First-principles data

formula, space group, system, theory, remark, result
"Sb-substituted GaAs (F-43m, As-site dopant fraction 6.25%, dopant concentration 1.4×10²¹ cm⁻³)", -, "neutral dopants in a periodic supercell, undoped r2SCAN lattice parameters, without SOC", TASK on r²SCAN geometries, not checked against measurements, energy separation of the L valley from the lowest conduction band minimum in the undoped crystal 0.340 eV; dopant-induced change in the L-valley offset from the conduction band edge -0.041 eV
monoclinic HfO2, P21/c, "N on O's site next to Ta on Hf's site, on the O site with 3 Hf neighbours at a mean 2.08 Å, net spin 0 μB at charge +2 and 1 μB at charge +1", hybrid DFT (HSE06), one charge is never the lowest (negative U); a lower electronic state was found; such energies were too low in their lab check, vertical emission energy for recombination of a conduction band electron with the defect in charge state +2 0.54 eV
solid Fe(C5Me5)(C11H11) (C11H11 has SMILES Cc1ccc(C)[c-]2cccc12), -, "molecular crystal, space group P21/c, 4 formula units per primitive cell", r²SCAN-D4//rev-vdW-DF2, the same calculation in rev-vdW-DF2 missed its lab check on differences between like compounds, "electronic energy change on sublimation (no vibrational terms) 109.2 kJ mol⁻¹; ΔH_subl at 298 K (est., static energy less 2RT) 104.2 kJ mol⁻¹; D4 dispersion contribution to the static sublimation energy 75.3 kJ mol⁻¹"
pristine iridium (111) substrate, -, "B atom (bonded to 3 C, and to 3 Ir of the surface) of intact adsorbed BMe3, surface coverage 0.98 nm⁻²", r²SCAN+rVV10, "at best metastable, as a reacted form is lower", B-C bond distance 1.61 Å; d_min(B_ads–Ir_surf) 2.55 Å; max. B-Ir bond length (adsorbate-substrate) 2.57 Å; height h above the top non-H atom of the adsorbate-free slab 2.1 Å
"initially bare α-quartz SiO2(0001), closed by siloxane bridges, after replacing 3.5 O per nm² by S", -, cell area 1.44 nm², r²SCAN+rVV10, -, mean Bader charge of added S bonded to 2 Si -1.42 e; average S–Si distance for added S with 2 bonded Si neighbours 2.136 Å
iodine-doped R3m InGaZnO4 with a dopant concentration of 1.4×10²¹ cm⁻³ (2.78% of the oxygen sites), -, "Ga, Zn in separate layers, ordered array of neutral dopants, site adjacent to 1 Ga and 3 Zn atoms, undoped-host r2SCAN cell, SOC off", TASK on r²SCAN geometries, the same calculation in HSE06 missed its lab check, Fermi level with the valence band maximum set to zero 3.875 eV; blue shift of the absorption edge 1.220 eV; optical (conductivity) effective mass of electrons 0.471 m_e; bare plasma frequency ω_p 2.00 eV
amorphous Ga-Zn-O with Ga:Zn = 5:1, -, "O atom (neighbours Ga at 1.81 Å (which has 4 O), Ga at 1.89 Å (5 O), Ga at 2.03 Å (5 O); 2.26 Å from the defect) at an O vacancy (charge +2; the missing O was bonded to 3 Ga; nearest metals Ga at 2.2 Å, Ga at 2.5 Å, Ga at 2.6 Å, Ga at 3.1 Å and Zn at 3.1 Å), 1 eV broadening, energies calibrated against the measured ZnO peak", LAK with a full core hole on r²SCAN geometries, not checked against measurements; a learned potential made the glass, maximum cross-section σ_max of the 1st of 3 O K-edge absorption peaks 0.92 Mb; oxygen K-edge photoabsorption cross section at peak 2 of 3 0.75 Mb; absolute height of the 3rd of 3 oxygen K-edge absorption peaks 0.44 Mb
"Al(CH3)3F(ads) → Al(CH3)3(ads) + F(ads) on Al3Ta(110) (Al termination, C precoverage 8.6 nm⁻²)", -, A = 1.4 nm², optB88-vdW//rev-vdW-DF2, the same calculation in rev-vdW-DF2 missed its lab check on clean surfaces' barriers; the layer has a lower arrangement that the search missed; the surface itself rearranges; counts from the reactant's rearranged layer; may include a further rebuilding of the surface; the clean surface's value is doubtful; further bonds break past the saddle, "transition-state destabilisation relative to the clean surface, both energies referenced to the gas (positive = less stable) -0.69 eV"
pristine aluminum (111) substrate, -, "O atom (bonded to 3 Al of the surface; one of 2 alike) of the adsorbed product of the step O2 → O* + O* (O2 dissociates at its O-O bond), surface coverage 0.91 nm⁻²", RPBE ΔSCF on r²SCAN+rVV10 geometries, not checked against measurements; the product may have lower forms, work-function-corrected O 1s binding energy shift vs. O with 2 bonded H neighbours in H2O vapour (Φ of the adsorbate-free surface added) -5.02 eV
amorphous In-Zn-O with In:Zn = 2:1, -, "O atom (bonded to 3 In and 1 Zn at 1.97 to 2.35 Å), quenched, defect-free, sample ID 6", DFT (r2SCAN), such values missed their lab check; a learned potential made the glass, ¹⁷O quadrupolar coupling constant C_Q 5.41 MHz; asymmetry parameter η of the electric field gradient tensor 0.17
"C-site vacancy close to the SiO2/4H-SiC interface, model 3 with SiO2 on both polar faces", -, "5.8 Å inside 4H-SiC from interface 2, where its C face (000-1) meets SiO2, site bonded to 4 Si", TASK, one site in one model; shallow levels aren't counted, most stable defect charge state at the valence-band edge of 4H-SiC 2 e; stable charge q for a Fermi energy at the 4H-SiC conduction-band edge -2 e
hexagonal niobium diboride (NbB2), #191, "vacancy-assisted vanadium migration, occupying the Nb lattice site, associated with a missing Nb atom", optB86b-vdW on r²SCAN geometries, not checked against measurements; activation energies built on it missed their lab check, "barrier to migration parallel to the (001) plane 5.50 eV; E_m (3D), upper bound 8.22 eV; E_saddle,max (solute hops) − E_min (solute–vacancy pair) 4.23 eV"
"the aqueous oxidation of the Si-Si bond of SiH-Si at a corner of a ten-atom cage cut from silicon and capped with H, as on a (111) face (a cluster model of silicon) by H2SO5", -, "3 further explicit waters, etchant at 1 mol/L, its parts already together, one-step oxidation", r²SCAN-D4/SMD//B3LYP-D4, this method missed its lab check, "complexation free energy at 25 °C (reactant complex minus separated reactants) 32.0 kJ mol⁻¹; G_TS − G_reactants (separated reactants) for making 2 Si-O bonds, breaking Si-Si and O-O and transferring 2 H, at 25 °C 96.0 kJ mol⁻¹; Gibbs free energy of the product complex relative to the separated reactants at 25 °C -422.2 kJ mol⁻¹"
hexagonal ruthenium (Ru), #194, "pair of substitutional manganese (replacing ruthenium) and interstitial oxygen atoms, 96-site cell, 1.77 Å separation, no common host neighbours, O with 3 Ru neighbours", DFT (r2SCAN), -, closest O-Ru contact 1.92 Å
"aqueous Si(OH)2F-OSi(OH)3 + HF2⁻ reaction (Si–O cleavage, SiO2 cluster model)", -, "6 additional explicit water molecules, 1 M etchant, associative pathway, not the lowest path found", PBE0-D3(BJ)/SMD//B3LYP-D4, this method missed its lab check, "effective activation Gibbs energy at 25 °C (maximum rise above the lowest preceding minimum, reactants included) 52.5 kJ mol⁻¹"
gallium nitride (GaN), -, "pair made of a Mn-on-Ga substitution and a Li interstitial, charge 0, spin 5/2, about Cs symmetry, nucleus: Ga with 4 N at 1.92 to 1.96 Å, 3.18 Å from the atom with the most spin, mean of 2 alike", DD-PBE0 on HSE06 geometries, the isotropic part lacks core polarization, ⁶⁹Ga isotropic hyperfine coupling 7.66 MHz; ⁶⁹Ga anisotropic hyperfine parameter b (A∥ = a + 2b) 0.54 MHz